formula; symmetry; case; functional; result
wurtzite InP; P63mc; -4.5% biaxial strain in the (10-10) plane, other dimensions held; DFT-PBEsol; "energy relative to the unstrained structure 57.08 meV atom⁻¹; average in-plane stress (σ_xx + σ_yy)/2 (tensile > 0) -8.598 GPa"
MnAu₅ intermetallic; P-62m, hexagonal; +2.25% shear strain between [0001] and [1-100]; PET-OMat-S (machine-learned potential); "energy relative to the unstrained structure 0.640 meV atom⁻¹; shear stress component 0.524 GPa"
zinc-blende cadmium sulfide; -; +3% biaxial strain in the (111) plane; Stillinger-Weber (force field); "energy relative to the unstrained structure 18.35 meV atom⁻¹; average in-plane stress (σ_xx + σ_yy)/2 (tensile > 0) 3.787 GPa"
SiGe; R-3m; +1.5% biaxial strain in the (0001) plane, other dimensions held; MACE-MPA-0 (machine-learned potential); "energy relative to the unstrained structure 5.749 meV atom⁻¹; average in-plane stress (σ_xx + σ_yy)/2 (tensile > 0) 2.731 GPa"
ordered Mg₀.₅Cd₀.₅Se; P-4m2, tetragonal; -2.4% biaxial strain in the (001) plane; DFT (LDA); "energy relative to the unstrained structure 4.458 meV atom⁻¹; average in-plane stress (σ_xx + σ_yy)/2 (tensile > 0) -1.133 GPa"
calcium magnesium sulfide (CaMgS₂); P4/mmm, tetragonal; +3.6% biaxial strain in the (001) plane; DFT (LDA); "energy relative to the unstrained structure 23.47 meV atom⁻¹; average in-plane stress (σ_xx + σ_yy)/2 (tensile > 0) 5.063 GPa"
Cd₂Cs₂SSe₂; C2/m, monoclinic; +2% biaxial strain in the (100) plane; DFT-PBEsol; "energy relative to the unstrained structure 3.040 meV atom⁻¹; average in-plane stress (σ_xx + σ_yy)/2 (tensile > 0) 0.724 GPa"
ordered CdS₀.₅Se₀.₅; P-4m2, tetragonal; +1.5% biaxial strain in the (110) plane; DFT (LDA); "energy relative to the unstrained structure 1.573 meV atom⁻¹; average in-plane stress (σ_xx + σ_yy)/2 (tensile > 0) 0.707 GPa"
ordered GaSe₀.₇₅S₁.₂₅; P1, triclinic; -2.4% biaxial strain in the (001) plane; PET-OMat-S (machine-learned potential); "energy relative to the unstrained structure 2.511 meV atom⁻¹; average in-plane stress (σ_xx + σ_yy)/2 (tensile > 0) -0.421 GPa"
GaAl₃P₂As₂; Amm2, orthorhombic; +0.8% uniaxial strain along [100]; DFT-PBEsol; "energy relative to the unstrained structure 0.496 meV atom⁻¹; σ (uniaxial, tension positive) 0.920 GPa"
TiMnRhGe; F-43m; -0.8% biaxial strain in the (001) plane; DFT-PBEsol; "energy relative to the unstrained structure 2.340 meV atom⁻¹; average in-plane stress (σ_xx + σ_yy)/2 (tensile > 0) -3.288 GPa"
TeO3; R-3c; +2.4% biaxial strain in the (0001) plane; DFT (LDA); "energy relative to the unstrained structure 5.314 meV atom⁻¹; average in-plane stress (σ_xx + σ_yy)/2 (tensile > 0) 3.177 GPa"
barium bismuth oxide (BaBi₂O₄); C2/m, monoclinic; +2.4% biaxial strain in the (100) plane, other dimensions held; PET-OMAD-S+D3(BJ) (machine-learned potential); "energy relative to the unstrained structure 6.400 meV atom⁻¹; average in-plane stress (σ_xx + σ_yy)/2 (tensile > 0) 2.257 GPa"
Ni₅Al intermetallic; Cmmm, orthorhombic; -1.5% uniaxial strain along [001]; MACE-MPA-0 (machine-learned potential); "energy relative to the unstrained structure 0.761 meV atom⁻¹; σ (uniaxial, tension positive) -1.443 GPa"
ZnCu₂SiSe₂Te₂; Fmm2, orthorhombic; +2% uniaxial strain along [001]; LDA+U; "energy relative to the unstrained structure 1.439 meV atom⁻¹; σ (uniaxial, tension positive) 1.057 GPa"
RbHS; Cmcm; +2% biaxial strain in the (001) plane, other dimensions held; BEEF-vdW; "energy relative to the unstrained structure 1.417 meV atom⁻¹; average in-plane stress (σ_xx + σ_yy)/2 (tensile > 0) 0.489 GPa"
ZrSe₂I₂; C2/m, monoclinic; +1% biaxial strain in the (001) plane; r2SCAN+D3(BJ)-ATM; "energy relative to the unstrained structure 1.389 meV atom⁻¹; average in-plane stress (σ_xx + σ_yy)/2 (tensile > 0) 0.663 GPa"
ordered PbSe₀.₂₅Te₀.₇₅; P4/mmm, tetragonal; +3% biaxial strain in the (110) plane; DFT-r2SCAN; "energy relative to the unstrained structure 20.40 meV atom⁻¹; average in-plane stress (σ_xx + σ_yy)/2 (tensile > 0) 2.971 GPa"
TiSi₃C₄; Pmm2, orthorhombic; -0.5% biaxial strain in the (001) plane; DFT-PBEsol; "energy relative to the unstrained structure 0.567 meV atom⁻¹; average in-plane stress (σ_xx + σ_yy)/2 (tensile > 0) -1.668 GPa"
rubidium potassium thallium iodide (Rb₂KTlI₄); P2/m, monoclinic; -2.4% uniaxial strain along [100]; DFT-r2SCAN; "energy relative to the unstrained structure 0.872 meV atom⁻¹; σ (uniaxial, tension positive) -0.238 GPa"
Cs2Bi2O5; P1; -1.5% uniaxial strain along [100]; DFT-r2SCAN; "energy relative to the unstrained structure 1.238 meV atom⁻¹; σ (uniaxial, tension positive) -1.145 GPa"
HgZn4Se2Te3; R3m; -1.2% uniaxial strain along [11-20]; Stillinger-Weber (force field); "energy relative to the unstrained structure 0.846 meV atom⁻¹; σ (uniaxial, tension positive) -0.858 GPa"
HfSeTe; P3m1, trigonal; +1% biaxial strain in the (0001) plane; r2SCAN+rVV10; "energy relative to the unstrained structure 1.821 meV atom⁻¹; average in-plane stress (σ_xx + σ_yy)/2 (tensile > 0) 1.121 GPa"
ScAgSe2; R3m; +3% uniaxial strain along [0001], other dimensions held; PET-OMat-S+D3(BJ) (machine-learned potential); "energy relative to the unstrained structure 7.918 meV atom⁻¹; σ (uniaxial, tension positive) 3.583 GPa"